First-principles data

crystal	symmetry	functional	result
orthorhombic InZnPd(210) slab	Pnma, #62	r2SCAN meta-GGA	work function φ 4.34 eV
rhombohedral ThB2C	R-3m, #166	GGA-PBEsol	ΔEf -0.55 eV per atom